Computed values

Compound & Space group & Theory & Shortest Ga–Te bond length [angstrom] & Shortest Ag–Te bond length [angstrom] & Shortest La–Te bond length [angstrom] \\
\hline
GaAgLa$_{2}$Te$_{5}$ & Cmc2$_{1}$, orthorhombic & r²SCAN+rVV10 & 2.60 & 2.80 & 3.18 \\